Computed values

- Co4GaMn2Te (P4/mmm): r²SCAN net magnetization 1.38 Bohr magnetons per atom
- AuCu2LaSi (I4mm): r²SCAN net magnetization 0.00 Bohr magnetons per atom
- GaHPbSr (P3m1): HSE net magnetization 0.00 Bohr magnetons per atom
- CuF6LiRu (C2): r2SCAN+rVV10 net magnetization 0.22 Bohr magnetons per atom
- MgO4 (Pna2_1): r2SCAN+rVV10 net magnetization 0.00 Bohr magnetons per atom
- As3CsGa4Se2 (P-4m2): r2SCAN+rVV10 net magnetization 0.00 Bohr magnetons per atom
- B2O6Rb2Zr (R-3m): r2SCAN+rVV10 net magnetization 0.00 Bohr magnetons per atom
- CuLuSe2 (P3m1): r2SCAN+rVV10 net magnetization 0.00 Bohr magnetons per atom
- IrS3Sc (R-3): r²SCAN net magnetization 0.00 Bohr magnetons per atom
- CaCu2F8 (I422): r²SCAN net magnetization 0.00 Bohr magnetons per atom
- Cs2Ra2SbBr3 (R-3m): r2SCAN+rVV10 net magnetization 0.00 Bohr magnetons per atom
- F7LaMo (Pmmn): r2SCAN+rVV10 net magnetization 0.00 Bohr magnetons per atom
- As2BaFeMn (I-4m2): r²SCAN net magnetization 0.20 Bohr magnetons per atom
- LiPd2Si (Fm-3m): GGA-PBE net magnetization 0.00 Bohr magnetons per atom
- Li2ZnTiO4 (P2/m): HSE net magnetization 0.00 Bohr magnetons per atom
- Lu2Os5Si2W (P4/mbm): GGA-PBE net magnetization 0.00 Bohr magnetons per atom